| Crystal | Space group | Case | Method | Calculated smallest direct gap [eV] |
|---|---|---|---|---|
| BaSr5SSe3Te2 | #8 | under uniaxial strain of -2.4% in the [100] direction, other dimensions fixed | DD-RSH-CAM | 3.344 |